Computed values

| Crystal | Space group | Case | Functional | Remark | Specific surface energy [J/m2] | expt. |
|---|---|---|---|---|---|---|
| CoFe | Imma | (001) facet, 4.0 Å thick layer | MACE-MPA-0 (machine-learned potential) | - | 2.2 | - |
| CaZn2Ge2 | P4/nmm | (100) facet, 4.2 Å thick layer | GGA-PBEsol | - | 0.8 | - |
| Ti4HgPbC2 | P-6m2 | (11-20) facet, 7.8 Å thick layer | GGA-PBEsol | - | 2.1 | - |
| PdSb2 | C2/c | (001) facet, 15.0 Å thick layer | LAK | doubtful: it includes the strain energy of another functional's geometry | 0.8 | - |
| MgCdS2 | P3m1 | (11-20) facet, 12.2 Å thick layer | SevenNet-l3i5 (machine-learned potential) | - | 0.4 | - |
| bcc Fe | Im-3m | (111) surface, 4.9 Å film | GGA-PBE | - | 2.7 | Fe (Im-3m): mean surface energy 2.1 J/m² (generally measured just below the melting point) |
| TiPdSi2 | Pmc21 | (010) facet, 4.8 Å thick layer | PET-OMAD-S (machine-learned potential) | - | 1.5 | - |
| Fe2Ni3 | C2/m | (100) surface, 10.8 Å film | PET-OMat-S (machine-learned potential) | - | 2.3 | - |